Calculated properties

[B2GP-PLYP-D3(BJ)//ωB97X-D3(BJ)] dissociative electron ionisation of an isolated SeOF3 molecule into SeF3⁺, atomic oxygen and 2 outgoing electrons (remark: not checked against measurements): minimum energy thermochemically required for the reaction at 0 K = 11.37 eV